When CoAu3(NH3)6(CN)6·2H2O (space group P-1, triclinic) is calculated with r2SCAN+rVV10, the electron effective mass along an axis tilted 2 degrees from [011] is 1.2 m_0, the electron effective mass along an axis tilted 14 degrees from [11−1] is 14 m_0 and the effective electron mass at 24° to the a direction is 19 m_0. When AlAgCs2As2 (space group Ibam, orthorhombic) is calculated with r2SCAN+rVV10, the electron effective mass m_e* along the c direction is 0.22 m_0, the electron effective mass along a is 0.34 m_0 and the b-axis electron effective mass is 1.7 m_0. We ran r2SCAN+rVV10 on C16H15N3 (space group P-1, triclinic) and found that its effective electron mass at 8° to the b* axis is 4.9 m_0, its electron effective mass in a direction tilted 13 degrees from the c axis is 14 m_0 and its electron effective mass at 10° from the normal to the bc plane is 36 m_0. When In2Ba3P4 (space group C2/c, monoclinic) is calculated with r2SCAN+rVV10, the b-axis electron effective mass is 0.43 m_0, the electron effective mass in a direction tilted 12 degrees from the c axis is 0.81 m_0 and the electron effective mass at 12° from the normal to the bc plane is 1.6 m_0.